[r2SCAN with independent particles and HSE06's gap, at long wavelengths] strontium indate (SrIn₂O₄) (Pnma, orthorhombic), gap: HSE06, wavelength: 589, thickness: 500: static refractive index in the independent-particle approximation = 1.98, IPA birefringence Δn(0) in the static limit = 0.033